At the DFT (PBEsol) level, vacancies created by randomly removing Cu atoms in copper dialuminide (I4/mcm) (2.9 per 100 lattice sites, or 9% of the Cu sites) shows a typical Cu–Cu nearest-neighbor distance of 2.40 Å, a typical nearest-neighbor distance from Cu to Al of 2.53 Å and a typical Al–Al nearest-neighbor distance of 2.71 Å.